Calculated properties

With HSE, we obtain for a Ni interstitial in disilicon dinitride oxide [Cmc2₁] a distance from the Ni atom to its nearest neighbour, N (charge +2) of 2.13 Å, a distance from the Ni atom to its nearest neighbour, N (charge +1) of 2.12 Å, a distance from the Ni atom to its nearest neighbour, N (charge 0) of 1.92 Å, a distance from the Ni atom to its nearest neighbour, N (charge -1) of 1.97 Å and a distance from the Ni atom to its nearest neighbour, N (charge -2) of 1.99 Å. Calculations on Ni on Al's site in ScAl7N8 [Cm] (an ordered alloy, on the 2a site with 4 N neighbours at a mean 1.91 Å) with DD-RSH-CAM yield a distance from the Ni atom to its nearest neighbour, N (charge -1) of 2.02 Å and a displacement of the Ni atom from the lattice site (charge -1) of 0.04 Å. With r²SCAN, we obtain for In-site Ni in w-indium(III) nitride a distance from the Ni atom to its nearest neighbour, N (charge +3) of 1.66 Å, a displacement of the Ni atom from the lattice site (charge +3) of 0.57 Å, a distance from the Ni atom to its nearest neighbour, N (charge 0) of 1.96 Å and a displacement of the Ni atom from the lattice site (charge 0) of 0.01 Å.